{"formula": "Ag2Cu2TeO6", "sg": "C2/m", "case": "(0 1 0) surface plane, 8.8 Å film", "xc": "HSE", "remark": "not the ground state", "γ_surf [J/m^2]": 0.87}
{"formula": "TaRh2", "sg": "Pnma", "xc": "r²SCAN", "average volume per atom [Å³ per atom]": 15.1}